Computed values

Within HSE06, Zr on Mg's site in MgO (Fm-3m) (charge 0, spin 1, about D4h symmetry, nucleus: Mg with 6 O at 2.10 to 2.13 Å, 3.0 Å from the atom with the most spin, mean of 8 alike) is found to have a ²⁵Mg nuclear quadrupole coupling constant of 1.28 MHz, a quadrupolar asymmetry parameter ηQ of 0.31, a spin density integrated over the atom's Voronoi cell of 0.018 electrons and a d-orbital spin population in the atom's PAW sphere of 0.002 electrons. A Mg–Mg defect pair (MgAl–MgAl) in θ-aluminium oxide (C2/m) (charge +1, spin 3/2, on the Al site with 4 O at a mean 1.77 Å and the Al site with 6 O at a mean 1.93 Å, about C1 symmetry, nucleus: Mg with 4 O at 1.85 to 1.93 Å, part of the defect, 1.91 Å from the atom with the most spin) was studied in DD-PBE0 on HSE06 geometries, where its ²⁵Mg nuclear quadrupole coupling constant equals -11.2 MHz and its spin density integrated over the atom's Voronoi cell equals -0.009 electrons.